DFT results

1. Ag2BeGeO4 (I-4): DFT-r2SCAN (remark: signs depend on the cell's orientation) second harmonic generation (SHG) coefficient d14 -13.5 pm/V, second harmonic generation (SHG) coefficient d31 3.17 pm/V
2. monoclinic KNO2 (Cm, #8): DFT-r2SCAN (remark: signs depend on the cell's orientation) second harmonic generation (SHG) coefficient d33 -0.75 pm/V, second harmonic generation (SHG) coefficient d12 0.72 pm/V, second harmonic generation (SHG) coefficient d32 0.67 pm/V, second harmonic generation (SHG) coefficient d31 -0.40 pm/V, second harmonic generation (SHG) coefficient d13 -0.37 pm/V, second harmonic generation (SHG) coefficient d11 0.01 pm/V
3. orthorhombic Ba5As2O2 (Ima2, #46): DFT-r2SCAN (remark: signs depend on the cell's orientation) second harmonic generation (SHG) coefficient d33 32.8 pm/V, second harmonic generation (SHG) coefficient d31 12.2 pm/V, second harmonic generation (SHG) coefficient d32 1.74 pm/V
4. cubic potassium tin oxide K2Sn2O3 (I213, #199): DFT-r2SCAN (remark: signs depend on the cell's orientation) second harmonic generation (SHG) coefficient d14 -1.51 pm/V
5. sillenite Bi12TiO20: DFT-r2SCAN (remark: signs depend on the cell's orientation) second harmonic generation (SHG) coefficient d14 -5.30 pm/V
6. orthorhombic aluminum tin sulfide Al2Sn2S5 (Pna21, #33): DFT-r2SCAN (remark: signs depend on the cell's orientation) second harmonic generation (SHG) coefficient d33 22.9 pm/V, second harmonic generation (SHG) coefficient d32 11.9 pm/V, second harmonic generation (SHG) coefficient d31 -0.91 pm/V
7. tetragonal lead zirconium oxide PbZrO4 (I41md, #109): DFT-r2SCAN (remark: signs depend on the cell's orientation) second harmonic generation (SHG) coefficient d33 -2.43 pm/V, second harmonic generation (SHG) coefficient d31 -0.92 pm/V
8. CsC4O3SF9 (P21): DFT-r2SCAN (remark: signs depend on the cell's orientation) second harmonic generation (SHG) coefficient d23 0.24 pm/V, second harmonic generation (SHG) coefficient d14 0.05 pm/V, second harmonic generation (SHG) coefficient d22 -0.02 pm/V, second harmonic generation (SHG) coefficient d16 -0.01 pm/V
9. tetragonal BaSe2S (P-421m, #113): DFT-r2SCAN (remark: signs depend on the cell's orientation) second harmonic generation (SHG) coefficient d14 -3.30 pm/V
10. hexagonal tungsten molybdenum selenide W7MoSe16 (P-6m2, #187): DFT-r2SCAN (remark: signs depend on the cell's orientation) second harmonic generation (SHG) coefficient d22 2.37 pm/V
11. orthorhombic InAlSeS2 (Cmc21, #36): DFT-r2SCAN (remark: signs depend on the cell's orientation) second harmonic generation (SHG) coefficient d33 9.79 pm/V, second harmonic generation (SHG) coefficient d31 9.02 pm/V, second harmonic generation (SHG) coefficient d32 3.46 pm/V
12. monoclinic lead zirconium titanium oxide Pb3Zr2TiO9 (Cm, #8): DFT-r2SCAN (remark: signs depend on the cell's orientation) second harmonic generation (SHG) coefficient d11 -7.14 pm/V, second harmonic generation (SHG) coefficient d13 -6.83 pm/V, second harmonic generation (SHG) coefficient d32 2.74 pm/V, second harmonic generation (SHG) coefficient d12 2.36 pm/V, second harmonic generation (SHG) coefficient d33 1.68 pm/V, second harmonic generation (SHG) coefficient d31 -0.01 pm/V
13. monoclinic Se2S (C2, #5): DFT-r2SCAN (remark: signs depend on the cell's orientation) second harmonic generation (SHG) coefficient d16 -122 pm/V, second harmonic generation (SHG) coefficient d22 44.8 pm/V, second harmonic generation (SHG) coefficient d23 -27.8 pm/V, second harmonic generation (SHG) coefficient d14 -9.17 pm/V
14. Ca2LaSbO6 (Pc): DFT-r2SCAN (remark: signs depend on the cell's orientation) second harmonic generation (SHG) coefficient d32 1.80 pm/V, second harmonic generation (SHG) coefficient d31 -1.76 pm/V, second harmonic generation (SHG) coefficient d12 -0.73 pm/V, second harmonic generation (SHG) coefficient d11 0.72 pm/V, second harmonic generation (SHG) coefficient d13 -0.71 pm/V, second harmonic generation (SHG) coefficient d33 0.20 pm/V
15. orthorhombic SiO2 (C222, #21): DFT-r2SCAN (remark: signs depend on the cell's orientation) second harmonic generation (SHG) coefficient d14 -0.03 pm/V
16. orthorhombic BaZnTe2O7 (Ama2, #40): DFT-r2SCAN (remark: signs depend on the cell's orientation) second harmonic generation (SHG) coefficient d33 6.88 pm/V, second harmonic generation (SHG) coefficient d31 -1.84 pm/V, second harmonic generation (SHG) coefficient d32 -1.19 pm/V